First-principles data

When Pt substituting for Ru in TiRu4Al3 (I4/mmm) (1 in 16) is calculated with MS-B86bl, the density of states within about 0.4 eV of the Fermi level is 0.608 states/eV per atom.